Computed values

With rev-vdW-DF2, we obtain for CaLa2Ru (100) [C2/m] (18.8 Å film) a work function of 2.74 eV. With HSE, we obtain for AsTe2 (10-11) [P-3m1] (15.0 Å film) a work function of 4.67 eV. With HSE, we obtain for V4MoIr5 (101) [P4/mmm] (5.4 Å film) a work function of 4.48 eV. With r²SCAN+rVV10, we obtain for the (110) surface of Sc4AgZn [P4/mmm] (9.2 Å film) a work function of 3.31 eV. With DFT-LDA, we obtain for Zr3Ni2Si4 (110) [C2/m] (10.8 Å film) a work function of 3.65 eV. With mBEEF, we obtain for a film with its surfaces parallel to the (001) planes of YIr4Ga6 (about 9 Å thick (on the ordered crystal's own axes), with Cd for the outermost Ga) a work function of 4.08 eV. With r²SCAN+D3(BJ)-ATM+SOC, we obtain for Sc2ZrAl5 (100) [I4/mmm] (10.2 Å film) a work function of 3.82 eV. With r²SCAN, we obtain for Co2NiAl5 (100) [I4mm] (5.9 Å film) a work function of 4.61 eV.